Calculations on 1H-CaAlSi (P6̄m2) (element: Ca) with r2SCAN+rVV10 yield a Vzz(Ca) of 0.68 10²¹ V/m², a ηQ(Ca) of 0.00, a CQ(⁴³Ca) of 0.67 MHz and a highest ⁴³Ca NQR frequency of 0.14 MHz.